| formula | space group | method | enthalpy of formation [eV per atom] |
|---|---|---|---|
| TaWC2 | P3m1 | PET-MAD-S 1.6 (machine-learned potential) | 0.1 |
| ReMn2Cu3Al6 | C2/m | PET-OMat-S (machine-learned potential) | -0.2 |